compound; space group; method; remark; result
SiWZr; No. 62; r²SCAN; -; average vacancy-set energy 2.81 eV
Zr4AgN2; Cmcm; r²SCAN; -; V/N 16.1 Å3/atom
In31S16Sn16Zr; No. 3; r2SCAN+rVV10; the magnetic order is undecided; magnetic moment per atom 0.01 μB/atom
Ge3O9Y2; No. 176; r²SCAN; -; V/N 14.5 Å3/atom